Calculated properties

According to r2SCAN+rVV10, MgSnO (space group I4/mmm) has a net spin moment of 0.0 Bohr magnetons per atom.
At the r2SCAN+rVV10 level, Pb2TiO6 (space group Pbcn) shows a cell volume per atom of 12 Å³/atom.